Simulation summary

- SrCo2GeN (Cmcm): r²SCAN+rVV10 electronic density of states near the Fermi level (within about 0.2 eV) 0.474 states/eV per atom
- Ta4WMn5(101) surface (P4/mmm), 11.8 Å thick layer: DFT-HSE06 electronic density of states near the Fermi level (within about 0.2 eV) 0.313 states/eV per atom
- ZrTaRu (I4mm): DFT-HSE06 electronic density of states near the Fermi level (within about 0.2 eV) 0.289 states/eV per atom, mean magnitude of the group velocity on the Fermi surface 7.274 10⁵ m/s
- Pt5NiGe3(010) surface (Amm2), 17.3 Å thick layer: WC electronic density of states near the Fermi level (within about 0.2 eV) 0.291 states/eV per atom
- CaSn4Se6(100) surface (Cmm2), 8.7 Å thick layer: rMS-RPBEl electronic density of states near the Fermi level (within about 0.2 eV) 0.367 states/eV per atom
- Fe3Co3Ni(110) surface (I4mm), 3.5 Å thick layer: DFT-r2SCAN electronic density of states near the Fermi level (within about 0.2 eV) 0.921 states/eV per atom, degree of spin polarisation around EF -67.64 %, largest single-site spin moment (m_max) 3.184 Bohr magnetons
- K2IrCl2Br4(001) surface (C2/m), 11.7 Å thick layer: WC electronic density of states near the Fermi level (within about 0.2 eV) 0.708 states/eV per atom, degree of spin polarisation around EF -66.27 %, largest single-site spin moment (m_max) 0.472 Bohr magnetons
- TaNiCu(11-20) surface (P-6m2), 10.3 Å thick layer: DFT-r2SCAN electronic density of states near the Fermi level (within about 0.2 eV) 0.854 states/eV per atom
- MgHfPtPd(110) surface (F-43m), 11.4 Å thick layer: r²SCAN+SOC (remark: doubtful) electronic density of states near the Fermi level (within about 0.2 eV) 0.561 states/eV per atom
- TaVWSi6 (Fmm2): SCAN+rVV10 electronic density of states near the Fermi level (within about 0.2 eV) 0.295 states/eV per atom
- La4CuZn(110) surface (P4/mmm), 7.9 Å thick layer: DFT-r2SCAN electronic density of states near the Fermi level (within about 0.2 eV) 1.008 states/eV per atom
- Pt4NiAu(110) surface (P4/mmm), 7.8 Å thick layer: HSEsol electronic density of states near the Fermi level (within about 0.2 eV) 0.435 states/eV per atom, degree of spin polarisation around EF -8.38 %, largest single-site spin moment (m_max) 1.413 Bohr magnetons
- BaCa2Zn2Ga2(11-20) surface (R-3m), 6.8 Å thick layer: DFT-r2SCAN electronic density of states near the Fermi level (within about 0.2 eV) 0.821 states/eV per atom
- VCrIrSi(110) surface (F-43m), 8.2 Å thick layer: DFT-PBEsol electronic density of states near the Fermi level (within about 0.2 eV) 0.769 states/eV per atom, degree of spin polarisation around EF -35.31 %, largest single-site spin moment (m_max) 2.086 Bohr magnetons
- Au3Ag2In2(100) surface (C2/m), 11.8 Å thick layer: DFT (LDA) electronic density of states near the Fermi level (within about 0.2 eV) 0.278 states/eV per atom
- Mg6RhAg2(0001) surface (P-3m1), 8.7 Å thick layer: vdW-DF (remark: doubtful) electronic density of states near the Fermi level (within about 0.2 eV) 0.474 states/eV per atom
- Ti5Se4 (I4/m), (101) surface, 6.5 Å film: DFT-r2SCAN electronic density of states near the Fermi level (within about 0.2 eV) 0.950 states/eV per atom
- MnFe7 (Cmmm), (100) surface, 5.6 Å film: DFT-HSE06 electronic density of states near the Fermi level (within about 0.2 eV) 0.266 states/eV per atom, degree of spin polarisation around EF -22.84 %, largest single-site spin moment (m_max) 4.131 Bohr magnetons
- Nb4Ru5Zn (P4/mmm): vdW-DF3-opt2 electronic density of states near the Fermi level (within about 0.2 eV) 1.036 states/eV per atom
- TiFePt2 (I4/mmm), (100) surface, 7.7 Å film: DFT-PBEsol (remark: doubtful) electronic density of states near the Fermi level (within about 0.2 eV) 0.951 states/eV per atom, degree of spin polarisation around EF -49.73 %, largest single-site spin moment (m_max) 3.029 Bohr magnetons
- BaMg2Si2 (I4/mmm), (100) surface, 11.5 Å film: r²SCAN+SOC (remark: doubtful) electronic density of states near the Fermi level (within about 0.2 eV) 0.338 states/eV per atom
- Ag4Cu(101) surface (I4/m), 10.0 Å thick layer: DFT (LDA) (remark: doubtful) electronic density of states near the Fermi level (within about 0.2 eV) 0.332 states/eV per atom
- CrPt5, (010) slab, ~12 Å thick, outermost Pt replaced by Au: DFT-r2SCAN electronic density of states near the Fermi level (within about 0.2 eV) 0.775 states/eV per atom, degree of spin polarisation around EF 58.39 %, largest single-site spin moment (m_max) 3.468 Bohr magnetons
- CuP4, (010) slab, ~7 Å thick, outermost P replaced by Sb: BEEF-vdW electronic density of states near the Fermi level (within about 0.2 eV) 0.413 states/eV per atom
- TiRu5Si4(110) surface (P4/mmm), 6.2 Å thick layer: DFT-PBEsol electronic density of states near the Fermi level (within about 0.2 eV) 0.618 states/eV per atom
- TiMo2(110) surface (I4/mmm), 6.6 Å thick layer: DFT-PBEsol electronic density of states near the Fermi level (within about 0.2 eV) 1.187 states/eV per atom
- Ir3Ni (I4/mmm): DFT-PBEsol electronic density of states near the Fermi level (within about 0.2 eV) 1.259 states/eV per atom, mean magnitude of the group velocity on the Fermi surface 3.659 10⁵ m/s
- RhCo4(10-11) surface (R-3m), 8.8 Å thick layer: DFT-PBEsol electronic density of states near the Fermi level (within about 0.2 eV) 1.226 states/eV per atom, degree of spin polarisation around EF -49.58 %, largest single-site spin moment (m_max) 1.915 Bohr magnetons
- Sc3BiTe2 (Immm), (001) surface, 12.4 Å film: DFT-PBEsol electronic density of states near the Fermi level (within about 0.2 eV) 0.779 states/eV per atom
- CrMoCN(11-20) surface (P3m1), 4.2 Å thick layer: DFT-PBEsol electronic density of states near the Fermi level (within about 0.2 eV) 0.820 states/eV per atom
- La4Ir2Rh(110) surface (C2/m), 12.2 Å thick layer: v2-sregTM electronic density of states near the Fermi level (within about 0.2 eV) 0.720 states/eV per atom
- Fe2CoNi2(10-11) surface (R-3m), 8.6 Å thick layer: BEEF-vdW electronic density of states near the Fermi level (within about 0.2 eV) 1.010 states/eV per atom, degree of spin polarisation around EF -69.48 %, largest single-site spin moment (m_max) 2.870 Bohr magnetons